## Mg3Y3RhPd2 (P-62m), (10-10) surface, 19.0 Å film
PBEsol+DMFT results
largest lasting moment of a d shell in the paramagnet: 0.019 μB
largest instantaneous moment of a d shell: 1.006 μB
mass enhancement of the quasiparticles: 1.006

## gallium antimonide
DFT-HSE06 results
calculated widest gap near the Fermi level: 0.880 eV
calculated gap between filled and empty levels: 0.880 eV
experiment: band gap 0.7 eV (cubic, 300 K)

## InAgAuY (#44)
DFT-r2SCAN results
elastic Debye temperature: 189.8 K

## IrV2C (#160), (11-20) facet, 8.5 Å thin film
DFT-HSE06 results
density of states within about 0.2 eV of the Fermi level: 0.534 states/eV per atom

## cadmium sulfide (#160), V_S^{0} defect (site 2 of 4), 32-atom supercell
DFT-HSE06 results
mean outward shift of the defect site's first shell of neighbours: -0.225 Å
largest shift of a host atom: 0.633 Å

## ordered SrS0.25Te0.625Se0.125 (#71)
DFT-HSE06 results
density: 4.490 g/cm³
mean distance to the nearest neighbour: 3.201 Å
lattice constant a: 9.182 Å
lattice constant b: 9.191 Å
lattice constant c: 12.99 Å
mean distance from Se to its 6 nearest neighbours: 3.287 Å

## Bi3In2Ba3Sb (#8)
MACE-MPA-0 (machine-learned potential) results
volume: 38.6 Å³/atom

## Al2Mg5Ba (#71)
DFT-r2SCAN results
lattice constant a: 4.575 Å
lattice constant b: 8.316 Å
lattice constant c: 11.04 Å

## Al6Sc2Y (#191), (10-10) facet, 20.1 Å thin film
SG4 results
calculated band gap: 0.00 eV

## V3Ag2S6Se (#189), (10-10) facet, 14.1 Å thin film
r2SCAN+rVV10 results
density of states within about 0.2 eV of the Fermi level: 0.260 states/eV per atom

## Pb3ZnCa5 (#193), (11-20) facet, 9.4 Å thin film
r2SCAN+SOC results
work function: 3.38 eV

## Pt2GeSi2 (#2), V_Si^{0} defect (5-fold site), 30-atom host supercell, chemical potentials taken from the elemental phases
DFT-r2SCAN results
formation energy: 1.88 eV